Compound, Space group, Functional, Volume [Å³ per atom]
RhAg8Ge8Si7P24, Cm, r2SCAN meta-GGA, 20.1
ScIrCu, Imma, r2SCAN meta-GGA, 15.4